Calculated properties

(100) K4H3F surface (space group I4/mmm), 11.0 Å film
functional: PBEsol
theoretical minimum direct energy gap: 3.219 eV

(010) Ga5PAs2Sb2 surface (space group Cm), 8.2 Å film
functional: BEEF-vdW
theoretical minimum direct energy gap: 1.001 eV